Simulation summary

clean ruthenium (0001) surface, trichloro(cyclopentadienyl)hafnium adsorbed on a full inhibitor layer of aniline (bound by aniline → C6H6N* + ½ H2; 1.9 per nm²), slab cell with a surface area of 1.57 nm² by r²SCAN+rVV10 -> shortest distance from the molecule's Cl to the surface's Ru 2.45 Å, closest approach of the molecule's Hf to any inhibitor N atom 2.15 Å, z(Hf, precursor) − z(top heavy atom, undisturbed layer) 0.7 Å, Bader net charge of the adsorbate -0.15 e